Compound; Symmetry; System; Theory; Result
orthorhombic LaTaO4; -; rhodium on the tantalum site, doped with 25% rhodium; HSE06; "unit cell dimension a 3.913 angstrom; cell length b 14.73 angstrom; cell parameter along the c axis 5.597 angstrom; average nearest-neighbor distance at the 6-coordinate dopant site 1.948 angstrom; relative change in volume per atom -1.904 %"
GeP; -; selenium on the phosphorus site in a sheet, substitution level 1/24; r2SCAN; "unit cell dimension a 3.633 angstrom; distance between the outermost atomic planes 4.622 angstrom; average nearest-neighbor distance at the 3-coordinate dopant site 2.486 angstrom; relative change in area per atom 0.097 %"
tetragonal ordered Sc0.8Al0.2N; I4/m; -; r2SCAN; "unit cell dimension a 6.989 angstrom; cell parameter along the c axis 4.460 angstrom"
Mg3Zn3S5Se; Cm; -; HSE06; "unit cell dimension a 6.836 angstrom; cell length b 11.88 angstrom; cell parameter along the c axis 6.843 angstrom; ρ 3.219 g/cc; mean nearest-neighbour distance 2.387 angstrom; β (conventional cell) 109.3 deg"
orthorhombic In7N2PAs4; Imm2; -; r2SCAN; "unit cell dimension a 4.089 angstrom; cell length b 4.091 angstrom; cell parameter along the c axis 39.80 angstrom"
PdNi2Ag3In9; P3m1; -; r2SCAN; "unit cell dimension a 4.610 angstrom; cell parameter along the c axis 16.58 angstrom"
monoclinic CsLi2H3O3; P21/m; phosphorus on the oxygen site (site 2 of 3), doped with 4.17% phosphorus; HSE06; "unit cell dimension a 7.226 angstrom; cell length b 5.237 angstrom; cell parameter along the c axis 6.491 angstrom; mean distance between the dopant and the closest atom 1.418 angstrom; relative change in volume per atom 7.947 %"
rhombohedral La3Pd2Ag; R-3c; -; r2SCAN; "unit cell dimension a 7.778 angstrom; cell parameter along the c axis 19.65 angstrom"